Simulation summary

HSE06 ΔSCF on r²SCAN geometries gives Nᵢ in ZnGaInO₄ (P2/m, no. 10) (Ga and Zn ordered in rows, charge +3, atom: In with 6 O at 2.09 to 2.37 Å and 1 N at 2.33 Å, 2.3 Å from the defect) (remark: such values missed their lab check, which had only other elements) a core-level In 3d binding-energy shift (relative to the same site in the perfect crystal) of 1.02 eV and a core-level In 3d binding-energy shift (relative to the mean over In's sites in the perfect crystal) of 1.00 eV.
r²SCAN+rVV10 gives the reaction Si-O + HF → Si-F + H-O of one molecule with one Si-O bond in phosphosilicate glass (PSG) with P:Si = 1:8 (Si₃₂P₄O₇₄ model) (product state for one 1.62 Å Si–O bond chosen for a low-energy transition state, attacked Si bonded to 4 O, leaving O bonded to 2 Si with a bond angle of 132°) (remark: the glass is a bond-switching model) a Bader charge of the attacked Si of 3.28 e, a Bader charge of the leaving O of -1.45 e, a Bader charge of the molecule's F of -0.85 e and a Bader charge of the transferred H of 0.66 e.
HSE predicts that Ag_Al in AlN (ground-state structure at each charge state q) (remark: it may have changed its form; not checked against measurements) has a transition level above the valence band top at -2% biaxial strain in the (001) plane (0/-1) of 2.109 eV.
RPBE//r²SCAN+rVV10 predicts that the reaction Al* + 3 F* + 2 Sn(acac)2(g) → Al vacancy + AlF(acac)2(g) + 2 SnF(acac)(g) at a top Al atom (originally bonded to 2 O and 2 F) on amorphous Al₂O₃ with 7.2 F/nm² (simulation cell with a 1.11 nm² cross-section parallel to the surface) (remark: r2SCAN+rVV10 missed its lab check on which materials etch; one patch of a glass that a learned potential made; the surface is metastable, as it has a lower form) has an overall reaction energy per atom removed of 0.10 eV.
r²SCAN-D4//ωB97X-D3(BJ) gives the gas-phase dissociative electron attachment e⁻ + FeI2(CO) → FeI2⁻ + CO (remark: not checked against measurements) a thermochemical threshold energy at 0 K of -1.47 eV.
r²SCAN+rVV10 predicts that a (111)-cut slab of cubic ZrO₂ (P-43m) with 5 cationic layers and vacuum on both sides (at -3% biaxial strain, bare, held to its symmetry) (remark: not checked against measurements; keeps its phase only while its symmetry is held) has a mean cation Bader charge in cation layer 1 (counted from the polarization's positive face) of 2.68 e, a mean cation Bader charge in cation layer 2 (counted from the polarization's positive face) of 2.69 e, a mean cation Bader charge in cation layer 3 (counted from the polarization's positive face) of 2.70 e, a mean cation Bader charge in cation layer 4 (counted from the polarization's positive face) of 2.70 e and a mean cation Bader charge in cation layer 5 (counted from the polarization's positive face) of 2.68 e.
CCSD(T)//PBE0-D3(BJ) predicts that the gas-phase reaction Al(N(CH3)2)F2 → Al(CH3NCH2)F + HF (remark: not checked against measurements) has a reaction enthalpy at 298 K of 363.0 kJ/mol.
HSE gives the Sr_Hf–Hᵢ center in baddeleyite-type HfO₂ (net magnetization 0 μB (q = +1), 1 μB (q = 0)) (remark: one charge is never the lowest (negative U); from an extrapolated curve; such values missed their lab check) a relaxation energy (charge +1, from the geometry of charge 0) of 3.00 eV and a Huang Rhys factor (charge +1, from the geometry of charge 0) of 69.